Simulation summary

compound; space group; theory; result
tetragonal NbRu2Ni; P4/mmm; DFT (PBEsol); volume 13.5 Å³/atom
tetragonal ordered TiTa0.5Nb0.5Co6; P4/mmm; SevenNet-0 (machine-learned potential); bulk modulus 196 GPa